scandium trialuminide (Pm$\bar{3}$m), magnesium on the scandium sublattice at an SISF on (111), 1/3[$\bar{1}$$\bar{1}$2] translation across the fault plane by PBEsol on r²SCAN geometries (remark: not checked against measurements) => E$_{seg}$ at the site nearest the fault plane, negative for binding -0.268 eV
Ru (P63/mmc), Ca on Ru's site at the coherent twin boundary on (10-12) by PBEsol on r²SCAN geometries (remark: not checked against measurements; the reference site may not be converged) => E$_{seg}$ at the tighter in-plane site of the fault, negative for binding 0.233 eV, minimum segregation energy among sites near the fault, negative if attractive -1.331 eV
germanium (P6$_{3}$/mmc), interstitial H at the I3 (T2) stacking fault on (0001), q = +1 by HSE06 on r²SCAN geometries (remark: not checked against measurements) => ΔE$_{seg}$ (most stable site in or adjacent to the fault, < 0 if bound) -0.029 eV
silicon carbide (F$\bar{4}$3m), substitutional Sb on the Si sublattice at an anti-phase boundary on (110), after shear displacement parallel to the boundary plane, starting from the ideal structure, defect charge q = +1 by HSE06 on r²SCAN geometries (remark: not checked against measurements; the reference site may not be converged) => E$_{seg}$ at the site nearest the fault plane, negative for binding -0.542 eV
silicon (Fd$\bar{3}$m), Al_Si at the (111) intrinsic stacking fault, net charge 0, dopant plus its carrier, as at high doping levels by HSE06 on r²SCAN geometries (VASP) (remark: not checked against measurements; the cell has little or no gap) => E$_{seg}$ at the site nearest the fault plane, negative for binding -0.144 eV
copper (Fm$\bar{3}$m), Ni substituting for Cu at the (111) coherent twin boundary by r2SCAN (remark: not checked against measurements) => E$_{seg}$ at the site nearest the fault plane, negative for binding 0.021 eV, minimum segregation energy among sites near the fault, negative if attractive -0.005 eV
rhodium (Fm$\bar{3}$m), Sc substituting for Rh at the (111) coherent twin boundary by PBEsol on r²SCAN geometries (remark: not checked against measurements) => E$_{seg}$ at the site nearest the fault plane, negative for binding -0.071 eV, minimum segregation energy among sites near the fault, negative if attractive -0.115 eV
CoSi(100) slab with one Cu atom substituted at the Si site 3.0 Å below its Co/Si-terminated surface by r²SCAN+rVV10 on rescaled rev-vdW-DF2 geometries (remark: the same calculation in rev-vdW-DF2 missed its lab check on pure metals; the slab may have a lower magnetic state) => energy of the impurity at this site relative to the same kind of site 4.4 Å deep (negative means more stable here) 0.03 eV
Mo_Si defect 0.6 Å beneath the Ni-terminated (100) surface of δ-Ni$_{2}$Si, cell edges b₀ < a₀ < c₀ by BEEF-vdW on rescaled rev-vdW-DF2 geometries (remark: the same calculation in rev-vdW-DF2 missed its lab check on pure metals; reference state: metastable, as a structure with a displaced host atom lies lower) => energy of the impurity at this site relative to the same kind of site 3.5 Å deep (negative means more stable here) -0.21 eV
indium arsenide (F$\bar{4}$3m), Mn substituting for In at the (111) coherent twin boundary, rotational twin, charge state -1 by PBEsol on r²SCAN geometries (remark: not checked against measurements) => dopant segregation energy at the site closest to the fault plane, taken from the side of the polar fault with the lower dopant energy, negative values meaning segregation is favored -0.001 eV, minimum segregation energy over sites near the planar fault, for the side of the polar fault on which the defect has the lower energy, negative if bound to the fault -0.003 eV
Pt (Fm-3m), interstitial N at the coherent twin boundary on (111) by PBEsol on r²SCAN geometries (remark: not checked against measurements) => segregation energy at the lowest-energy site in the fault (negative = bound) -0.191 eV
tungsten (Im$\bar{3}$m), Hf substituting for W at the unstable stacking fault for 1/2[1$\bar{1}$1] slip on (110) by PBEsol on r²SCAN geometries (remark: not checked against measurements) => E$_{seg}$ at the site nearest the fault plane, negative for binding -0.173 eV
zinc oxide (P6$_{3}$mc), Hg substituting for Zn at an IDB*-type inversion domain boundary on (10$\bar{1}$0), q = 0 by PBEsol on r²SCAN geometries (remark: not checked against measurements) => E$_{seg}$ at the site nearest the fault plane, negative for binding -0.085 eV
gallium nitride (P6$_{3}$mc), Mg_Ga at the (0001) extrinsic stacking fault, q = -1 by PBEsol on r²SCAN geometries (remark: not checked against measurements) => dopant segregation energy at the site closest to the fault plane, taken from the side of the polar fault with the lower dopant energy, negative values meaning segregation is favored 0.240 eV, minimum segregation energy over sites near the planar fault, for the side of the polar fault on which the defect has the lower energy, negative if bound to the fault 0.062 eV
zinc telluride (F$\bar{4}$3m), Cd substituting for Zn at the (111) coherent twin boundary, rotational twin, charge state 0 by HSE06 on r²SCAN geometries (remark: not checked against measurements) => E$_{seg}$ at the site nearest the fault plane, negative for binding -0.012 eV
molybdenum (Im$\bar{3}$m), Pt substituting for Mo at the unstable stacking fault for 1/2[1$\bar{1}$1] slip on (110) by PBEsol on r²SCAN geometries (remark: not checked against measurements) => E$_{seg}$ at the site nearest the fault plane, negative for binding -0.951 eV
gallium arsenide (F$\bar{4}$3m), Y_Ga at the (111) intrinsic stacking fault, q = 0 by r²SCAN (VASP) (remark: not checked against measurements) => E$_{seg}$ at the site nearest the fault plane, negative for binding -0.199 eV, change in the fault energy per 1% of sites (of the Ga sites, estimated for a dilute random solution) -3.7 mJ/m²